formula & case & functional & remark & smallest-magnitude principal value of the ²⁷Al hyperfine tensor [MHz] & principal ²⁷Al hyperfine coupling of second-largest magnitude [MHz] & principal ²⁷Al hyperfine coupling of largest magnitude [MHz] \\
\hline
sapphire (Al₂O₃) & Al-site Fe (Fe_Al), charge -2, spin 3/2, about C3 symmetry, nucleus: Al with 6 O at 1.80 to 2.09 Å, 2.76 Å from the atom with the most spin, mean of 3 alike & hybrid DFT (HSE06) & the isotropic part lacks core polarization & 1.14 & -1.50 & -1.55 \\